Calculated properties

NaLi2Ca6N3Se3 (C2/m)
functional: r2SCAN
mean electron effective mass: 0.41 electron masses

Ca2PdAu (P21/m), (010) surface, 8.9 Å film
functional: r2SCAN
density of states within about 0.2 eV of the Fermi level: 0.477 states/eV per atom

Cr6AlP (Pm-3), Fe_Cr, on 1 of 24 sublattice sites
functional: HSE06
substitution energy: 0.92 eV

MnP-type zirconium monotelluride(110) slab (Pnma), 8.3 Å slab
functional: r2SCAN
remark: doubtful
work function: 3.77 eV